Simulation summary

According to evGW0, cinnabar-type HgSe has a calculated energy band gap of 1.57 eV. Experiment gives HgSe (F-43m) a band gap of 0.0 eV (zero-gap material). At the RPBE level, W2Ni3Pt4 (space group C2/m, #12) shows a RPBE adsorption energy of H of -0.55 eV.